Calculated properties

Within r2SCAN, MgNa₂F₄ in Pbam, No. 55 is found to have a net spin moment of 0.0 μB per atom.
Within r2SCAN, AlGa₄GeSb₄ in I-4, No. 82 is found to have a net spin moment of 0.0 μB per atom.
GeP in P6₃/mmc, No. 194 was studied in r²SCAN+rVV10, where its net spin moment equals 0.0 μB per atom.
Within r2SCAN, K2CN2 in C2/m is found to have a net spin moment of 0.0 μB per atom.
Within r²SCAN+rVV10, ZnHgTl₂S₄ in P3m1, No. 156 is found to have a net spin moment of 0.0 μB per atom.
AlZnIrLi in F-43m, No. 216 was studied in PBE, where its net spin moment equals 0.0 μB per atom.
Cu₂BaSeS in I4mm, No. 107 was studied in r2SCAN, where its net spin moment equals 0.0 μB per atom.
L21 InCu₂Lu was studied in r2SCAN, where its net spin moment equals 0.0 μB per atom.
Cu₂KTe₂ in I4/mmm, No. 139 was studied in PBEsol, where its net spin moment equals 0.0 μB per atom.
InAlSe3 in R3m was studied in r2SCAN, where its net spin moment equals 0.0 μB per atom.
Within PBEsol, SnRh₂Lu in I4/mmm, No. 139 is found to have a net spin moment of 0.0 μB per atom.
Within r²SCAN+rVV10, HfPdSe₂S₂ in P-3m1, No. 164 is found to have a net spin moment of 0.0 μB per atom.
Within r2SCAN, IrRhO₄ in Cmmm, No. 65 (remark: the magnetic order is undecided) is found to have a net spin moment of 0.1 μB per atom.
Within r2SCAN, LaCoGe3 in I4mm is found to have a net spin moment of 0.0 μB per atom.
Tc₂ZrPa in Fm-3m, No. 225 was studied in r2SCAN, where its net spin moment equals 0.0 μB per atom.
VThN₃ in R3c, No. 161 was studied in r2SCAN, where its net spin moment equals 0.0 μB per atom.
In₂PdTe₃ in R-3m, No. 166 was studied in PBEsol, where its net spin moment equals 0.0 μB per atom.
Within r²SCAN+rVV10, PaPS in P2₁/c, No. 14 is found to have a net spin moment of 0.0 μB per atom.
Rb2AuICl6 in Cmmm was studied in r²SCAN+rVV10, where its net spin moment equals 0.0 μB per atom.
Within r²SCAN+D4, BNH in P3m1, No. 156 is found to have a net spin moment of 0.0 μB per atom.
NiSrNa₃Ge in P4/nmm, No. 129 was studied in r2SCAN, where its net spin moment equals 0.0 μB per atom.
Pb₂KCl₅ in I4/mcm, No. 140 was studied in r²SCAN+rVV10, where its net spin moment equals 0.0 μB per atom.
CuBa₂S₂Cl₂ in I4/mmm, No. 139 was studied in r²SCAN+rVV10, where its net spin moment equals 0.0 μB per atom.
Within r²SCAN+rVV10, PtBaSb₂ in Cmcm, No. 63 is found to have a net spin moment of 0.0 μB per atom.
Within r2SCAN, IrYC in P4₂/mmc, No. 131 (remark: the magnetic order is undecided) is found to have a net spin moment of 0.0 μB per atom.
Within r2SCAN, Nb₂Ti in Cmcm, No. 63 is found to have a net spin moment of 0.2 μB per atom.
Within PBEsol, GeNb₃Se₃ in P6₃/m, No. 176 is found to have a net spin moment of 0.0 μB per atom.
Within r²SCAN+rVV10, HgIBr in I2₁2₁2₁, No. 24 is found to have a net spin moment of 0.0 μB per atom.
ScYSe₂ in P-3m1, No. 164 was studied in r2SCAN, where its net spin moment equals 0.0 μB per atom.
CaPbTi2O6 in Pm was studied in r²SCAN+rVV10, where its net spin moment equals 0.0 μB per atom.
Al₃MgLa₂ in R-3m, No. 166 was studied in PBE, where its net spin moment equals 0.0 μB per atom.
SbSBr in Pmmn, No. 59 was studied in r²SCAN+D4, where its net spin moment equals 0.0 μB per atom.